{"formula": "hexafluoroacetylacetone (enol) adsorbed on amorphous HfO2 with 6.7 OH per nm²", "case": "coverage 0.84 per nm², intact", "xc": "rev-vdW-DF2//r2SCAN+rVV10", "remark": "not checked against measurements; one small patch, and a learned potential made the glass; at best metastable, as a reacted form is lower in r2SCAN+rVV10; a bond of the surface opens", "binding energy to the surface (negative if bound) [eV]": -0.91}
{"formula": "NbCl3 on the Si-terminated (10-12) surface of NbSi2", "xc": "rev-vdW-DF2", "remark": "this method missed its lab check; the surface itself rearranges", "ΔE_ads (negative for stable adsorption) [eV]": -4.36, "ΔEf (vs. Nb(s), HCl(g), H2(g)) [eV]": -4.59}
{"formula": "CH3OH on Rh(211)", "xc": "RPBE//rev-vdW-DF2", "remark": "the same calculation in rev-vdW-DF2 missed its lab check", "ΔE_ads (negative for stable adsorption) [eV]": -0.20, "reaction energy to form it from the gases CH4, H2O and H2 [eV]": 1.08}
{"formula": "SiH4* on rutile GeO2(110) fluorinated with 5.6 on-top and 5.6 bridging F per nm²", "case": "molecular adsorption, coverage 0.93 nm⁻²", "xc": "r2SCAN+rVV10", "remark": "not checked against measurements; depends on the slab's thickness", "binding energy to the surface (negative if bound) [eV]": -0.19}
{"formula": "Si(nPr)(OMe)3 adsorbed on bare α-MoO3(010)", "case": "molecular adsorption, coverage 0.77 nm⁻²", "xc": "HSE06-D3//r2SCAN+rVV10", "remark": "not checked against measurements; at best metastable, as a reacted form is lower in r2SCAN+rVV10", "binding energy to the surface (negative if bound) [eV]": -0.58}
{"formula": "Al(MeCp)(CH3)2 adsorbed on Al/Sc-terminated Al3Sc(111)", "xc": "optB88-vdW//rev-vdW-DF2", "remark": "the same calculation in rev-vdW-DF2 missed its lab check; some starts fell apart, so it may be short-lived", "ΔE_ads (negative for stable adsorption) [eV]": -1.60, "ΔEf (vs. Al(s), CH4(g), H2(g)) [eV]": 5.82}
{"formula": "PCl3 on the bare CoSi2(111) surface, terminated by a complete Si-Co-Si trilayer", "case": "molecular adsorption, coverage 0.91 nm⁻²", "xc": "rev-vdW-DF2", "remark": "not checked against measurements; at best metastable, as a reacted form is lower in r2SCAN+rVV10", "binding energy to the surface (negative if bound) [eV]": -1.41}
{"formula": "CH3Br on the Si-terminated (110) surface of Mo3Si", "xc": "RPBE//rev-vdW-DF2", "remark": "the same calculation in rev-vdW-DF2 missed its lab check", "ΔE_ads (negative for stable adsorption) [eV]": -0.01, "reaction energy to form it from the gases CH4, HBr and H2 [eV]": 0.83}
{"formula": "SiMe3(NEt2) adsorbed on amorphous SiO2 with 4.1 Si-CH3 per nm²", "case": "molecular adsorption, coverage 0.69 nm⁻²", "xc": "ωB97M-V//r2SCAN+rVV10", "remark": "not checked against measurements; one small patch, and a learned potential made the glass", "binding energy to the surface (negative if bound) [eV]": -0.72}
{"formula": "HfCl4 adsorbed on chlorinated rutile TiO2(110), with 2.6 terminal Cl and 2.6 bridging Cl per nm²", "case": "coverage 0.87 per nm², intact", "xc": "RPA+rSE@PBEsol//r2SCAN+rVV10", "remark": "not checked against measurements; probably bound too strongly, as single excitations are large; depends on the slab's thickness", "binding energy to the surface (negative if bound) [eV]": -1.60}
{"formula": "Al(CH3)F2 on the Al-terminated (110) surface of Al3Ta", "xc": "r2SCAN+rVV10//rev-vdW-DF2", "remark": "the same calculation in rev-vdW-DF2 missed its lab check", "ΔE_ads (negative for stable adsorption) [eV]": -2.37, "energy of formation from Al(s), CH4(g), HF(g) and H2(g) [eV]": -4.40}
{"formula": "AlH2(iPr-amd) adsorbed on Al/Ni-terminated NiAl(110)", "case": "iPr-amd: N,N'-diisopropylacetamidinate", "xc": "r2SCAN+rVV10//rev-vdW-DF2", "remark": "the same calculation in rev-vdW-DF2 missed its lab check", "ΔE_ads (negative for stable adsorption) [eV]": -2.74, "energy of formation from Al(s), CH4(g), NH3(g) and H2(g) [eV]": 4.43}
{"formula": "surface-bound CO on aluminum-terminated θ-CuAl2(001)", "xc": "rev-vdW-DF2", "remark": "this method missed its lab check", "ΔE_ads (negative for stable adsorption) [eV]": -0.82, "reaction energy to form it from the gases CH4, H2O and H2 [eV]": 1.93}
{"formula": "B(OEt)3 adsorbed on hydroxylated α-Al2O3(0001), with 15.3 bridging OH per nm²", "case": "molecular adsorption, coverage 0.73 nm⁻²", "xc": "HSE06-D3//r2SCAN+rVV10", "remark": "not checked against measurements", "binding energy to the surface (negative if bound) [eV]": -1.05}
{"formula": "TaCl5 adsorbed on amorphous Si3N4 with 4.3 NH2 and 4.3 NH per nm²", "case": "coverage 0.86 per nm², intact", "xc": "ωB97M-V//r2SCAN+rVV10", "remark": "not checked against measurements; one small patch, and a learned potential made the glass; the surface is metastable, as it has a lower form; a bond of the surface opens", "binding energy to the surface (negative if bound) [eV]": -2.10}
{"formula": "SiI3CH3 adsorbed on Mo/Si-terminated tetragonal MoSi2(110)", "xc": "r2SCAN+rVV10//rev-vdW-DF2", "remark": "the same calculation in rev-vdW-DF2 missed its lab check", "ΔE_ads (negative for stable adsorption) [eV]": -2.82, "reaction energy of formation from gaseous CH4, SiH4, HI and H2 [eV]": -4.85}
{"formula": "Hf(NMe2)4 adsorbed on bare InP(110)", "case": "molecular adsorption, coverage 0.68 nm⁻²", "xc": "ωB97M-V//r2SCAN+rVV10", "remark": "the same calculation in r2SCAN+rVV10 missed its lab check", "binding energy to the surface (negative if bound) [eV]": -2.28}
{"formula": "Hf(NEtMe)4 adsorbed on bare Mo(110)", "case": "molecular adsorption, coverage 0.65 nm⁻²", "xc": "rev-vdW-DF2", "remark": "the same calculation in r2SCAN+rVV10 missed its lab check", "binding energy to the surface (negative if bound) [eV]": -3.26}
{"formula": "IrF6 on F-precovered Ir(111) (9.7 F/nm²)", "case": "periodic surface cell of 1.03 square nanometres", "xc": "r2SCAN+rVV10//rev-vdW-DF2", "remark": "the same calculation in rev-vdW-DF2 missed its lab check on clean surfaces", "ΔE_ads (negative for stable adsorption) [eV]": -2.89, "weakening of adsorption relative to the clean surface (positive if weaker) [eV]": 0.02}
{"formula": "acetone adsorbed on bare W(110)", "case": "molecular adsorption, coverage 0.88 nm⁻²", "xc": "rev-vdW-DF2", "remark": "the same calculation in r2SCAN+rVV10 missed its lab check", "binding energy to the surface (negative if bound) [eV]": -1.96}
{"formula": "SiH3Cl adsorbed on Si-terminated Mo5Si3(110)", "xc": "RPBE//rev-vdW-DF2", "remark": "the same calculation in rev-vdW-DF2 missed its lab check", "ΔE_ads (negative for stable adsorption) [eV]": -0.55, "reaction energy to form it from the gases SiH4, HCl and H2 [eV]": -1.23}
{"formula": "MeOH adsorbed on GaN(0001), with NH2 on three in four of the top Ga atoms and NH3 on the rest", "case": "molecular adsorption, coverage 0.95 nm⁻²", "xc": "RPBE-D3//r2SCAN+rVV10", "remark": "not checked against measurements; the slab has an unscreened polarization field", "binding energy to the surface (negative if bound) [eV]": -0.38}
{"formula": "CoCp(CO)2 adsorbed on bare Cu2O(111)", "case": "coverage 0.81 per nm², intact", "xc": "HSE06-D3//r2SCAN+rVV10", "remark": "not checked against measurements; the surface is metastable, as it has a lower form; a bond of the surface opens", "binding energy to the surface (negative if bound) [eV]": -1.84}
{"formula": "AlCl3 on amorphous InGaZnO4 with 6.9 OH/nm²", "case": "molecular adsorption, coverage 0.86 nm⁻²", "xc": "r2SCAN+rVV10", "remark": "not checked against measurements; one small patch, and a learned potential made the glass; counts from the monomer, though the vapour can be largely dimers; the surface is metastable, as it has a lower form; a bond of the surface opens", "binding energy to the surface (negative if bound) [eV]": -2.96}